With r2SCAN meta-GGA, we obtain for La3Co4Ni11 (Cmmm) a modulus of elasticity in shear of 51 GPa and an elastic modulus of 135 GPa.

With r2SCAN meta-GGA, we obtain for trigonal potassium nickel iron oxide K5Ni4Fe2O16 (P-3m1, No. 164) a ΔH_f of -1.32 eV atom⁻¹.